Within SevenNet-0 (machine-learned potential), trigonal V₂Ti₄CN (P3̄m1, #164) is found to have a c44 of 27.91 GPa.